DFT results

PBE+D3(BJ) predicts that ZrSn₄S₁₀ (space group P3̄m1, #164) has a length of lattice vector a of 3.660 Å, a unit-cell parameter c of 28.91 Å, a calculated density of 4.390 g cm⁻³, a ⟨dNN⟩ of 2.577 Å, a min. Zr–1NN distance of 2.563 Å and a longest Zr bond length in the first coordination shell of 2.563 Å.

DFT-PBE predicts that In3GaAlSb5 (space group Cm) (+1.5% biaxial strain in the (100) plane) has a length of lattice vector a of 15.15 Å, a length of lattice vector b of 4.651 Å, a unit-cell parameter c of 11.36 Å, a calculated density of 5.056 g cm⁻³, a ⟨dNN⟩ of 2.763 Å and a min. Ga–1NN distance of 2.699 Å.